DFT results

r2SCAN molecular dynamics gives the recoil ejection of I from the surface of Si(111), with one H on each top Si atom, then modified (H replaced by I: 5.2 per nm²) (kick along the outward normal to the I atom, which has 1 I-Si bond to the surface and is outermost, 1.15 nm² cell at 0 K, one trajectory after a recoil of 3.7 eV) a local moment μ_I (within atomic spheres, t = 22.79 fs) of 0.00 μB, a local moment μ_I (within atomic spheres, t = 49.19 fs) of 0.00 μB, a local moment μ_I (within atomic spheres, t = 79.99 fs) of 0.00 μB, a local moment μ_I (within atomic spheres, t = 123.99 fs) of 0.35 μB and a local moment μ_I (within atomic spheres, t = 183.39 fs) of 0.40 μB.